Calculated properties

The (001) surface of MgHf4N5 (I4/m) (8.9 Å film) was studied in DFT (r2SCAN), where its mean distance to the nearest neighbour equals 2.160 Å, its distance between the film's outermost nuclei equals 6.811 Å and its shortest distance between two atoms equals 2.062 Å.